Calculated properties

- NbNi$_{4}$Al$_{5}$ [P4/mmm]: DFT (r2SCAN) lattice constant a 2.863 Å, unit-cell parameter c 15.48 Å, mass density 6.054 g cm⁻³, mean nearest-neighbour (NN) spacing 2.513 Å
- BaCaZnBi2 [Cmc21]: DFT (r2SCAN) lattice constant a 4.771 Å, lattice parameter b 18.60 Å, unit-cell parameter c 7.519 Å, mass density 6.577 g cm⁻³, mean nearest-neighbour (NN) spacing 3.064 Å